Calculated properties

Compound; Case; Theory; Remark; Result
capacitor stack at 0 V (film: wurtzite Al0.75Sc0.25N (0001), both electrodes: B-terminated ZrB2 (0001)); thickness 8 cation layers, zigzag-chain ordering of the minority cation, ZrB2 in the AlB2 structure strained to the film's in-plane lattice, single domain, abrupt interfaces; PBEsol with a finer k-mesh on r2SCAN+rVV10 geometries; "the same calculation in r2SCAN+rVV10 missed its lab check; includes any change in the interface's bonding"; n-type SBH difference between polarization states (away from minus toward the electrode) -1.10 eV
clean W(110) surface; reaction HCOOH → CHO2* + H* (by C-H scission), 1.13 nm² surface unit cell, gas-phase pressure of 10 Pa; transition-state theory on optB88-vdW//r2SCAN+rVV10; r2SCAN+rVV10 missed its lab check on sticking probabilities; "Arrhenius parameter Ea for the rate constant from the adsorbed state at 250 °C 0.49 eV; log10 of the forward rate constant from the adsorbed state (s⁻¹) at 250 °C 9.1; common logarithm of the rate coefficient for the reverse process (per second) at 250 °C 4.4; log10 of the reactive sticking coefficient at 250 °C 0.0"